[DFT-LDA] BaTiO₃ (perovskite, 8 f.u.) with 1 Ga-for-Ti and 1 Nb-for-Ti substitutions, lowest-energy config. found, stress = 0, SG Cm, pseudocubic a ≤ b ≤ c (remark: not checked against measurements; the cell is polar, so this may be a frozen ferroelectric's response; includes local shifts around the defects): ionic polarization from formal charges = 11.6 μC/cm²
[DFT-LDA] perovskite SrTiO3 with 1 Zr for Ti in 4 formula units, (110) film clamped to the lattice of SrRuO3, space group P1, pseudocubic axes a ≤ b (remark: not checked against measurements; for one orientation of the dopants; the cell is polar, so this may be a frozen ferroelectric's response; omits the quantum motion that keeps real SrTiO3 non-polar; includes local shifts around the defects): ionic polarization from formal charges = 9.2 μC/cm²
[r2SCAN+rVV10] rutile-type TiO₂ with 1 Be on the Ti sublattice and 2 F on the O sublattice per 8-formula-unit cell, lowest-energy configuration found, relaxed to zero stress, space group Cm, parent rutile axes with a ≤ b (remark: not checked against measurements; the cell is polar, so this may be a frozen ferroelectric's response; undoped rutile TiO2 comes out much too soft; includes local shifts around the defects): ionic polarization from formal charges = 14.0 μC/cm²
[r2SCAN+rVV10] perovskite compound BaTiO₃, (001) film, biaxial ε∥ = +1%, SG Amm2, pc axes a ≤ b (remark: not checked against measurements; the cell is polar, so this may be a frozen ferroelectric's response): ionic polarization from formal charges = 24.8 μC/cm²
[DFT-LDA] perovskite SrHfO₃ with 1 substitutional Al_Hf and 1 interstitial H in 8 formula units, lowest-energy config. found, stress = 0, SG P1, pseudocubic a ≤ b ≤ c (remark: not checked against measurements; the cell is polar, so this may be a frozen ferroelectric's response; includes local shifts around the defects): ionic polarization from formal charges = 2.8 μC/cm²
[r2SCAN+rVV10] a (110) superlattice of rutile TiO2 and ZrO2, 1 and 1 cation planes in turn, stress-free, space group Pc, the ideal rutile cell's axes a ≤ b (remark: not checked against measurements; the cell is polar, so this may be a frozen ferroelectric's response; undoped rutile TiO2 comes out much too soft): ionic polarization from formal charges = 18.5 μC/cm²
[r2SCAN+rVV10] perovskite compound CaTiO₃, (110) film at +2% biaxial strain, space group Pna21, pseudocubic axes a ≤ b (remark: not checked against measurements; the cell is polar, so this may be a frozen ferroelectric's response): ionic polarization from formal charges = 14.3 μC/cm²
[DFT-LDA] perovskite compound SrTiO₃, (001) film coherently strained to SrRuO₃, space group P1, pseudocubic axes with a ≤ b (remark: not checked against measurements; functionals disagree on how polar it is; the cell is polar, so this may be a frozen ferroelectric's response; its symmetry isn't settled; omits the quantum motion that keeps real SrTiO3 non-polar): ionic polarization from formal charges = 6.0 μC/cm²
[r2SCAN+rVV10] (Y + Sb)-doped rutile TiO₂ (8-f.u. cell, Ti sites substituted with 1 Y and 1 Sb), zero-stress geometry in C2/m, lowest-energy atomic arrangement found, directions of the perfect rutile cell, taking a ≤ b (remark: not checked against measurements; functionals disagree on whether it's polar; undoped rutile TiO2 comes out much too soft; includes local shifts around the defects): ionic polarization from formal charges = 0.0 μC/cm²
[r2SCAN+rVV10] SrTiO₃ (perovskite, 8 f.u.) with 1 Y-for-Ti and 1 Ta-for-Ti substitutions, lowest-energy config. found, stress = 0, SG P1, pseudocubic a ≤ b ≤ c (remark: not checked against measurements; the cell is polar, so this may be a frozen ferroelectric's response; omits the quantum motion that keeps real SrTiO3 non-polar; includes local shifts around the defects): ionic polarization from formal charges = 21.3 μC/cm²
[r2SCAN+rVV10] rutile TiO2 with 2 Y for Ti and 1 O vacancy in 8 formula units, lowest arrangement found, (110) film clamped to the lattice of RuO2, space group Cm, the ideal rutile cell's axes a ≤ b (remark: not checked against measurements; the rutile cell is partly reconstructed; for one orientation of the dopants; the cell is polar, so this may be a frozen ferroelectric's response; undoped rutile TiO2 comes out much too soft; includes local shifts around the defects): ionic polarization from formal charges = 1.5 μC/cm²
[DFT-LDA] TiO₂:Pb (rutile, 1 Pb_Ti + 1 V_O in 16 f.u.), lowest-energy configuration found, relaxed to zero stress, space group Cm, parent rutile axes with a ≤ b (remark: not checked against measurements; the rutile cell is partly reconstructed; the rutile cell can't hold a distortion that may lower it; the cell is polar, so this may be a frozen ferroelectric's response; undoped rutile TiO2 comes out much too soft; includes local shifts around the defects): ionic polarization from formal charges = 11.4 μC/cm²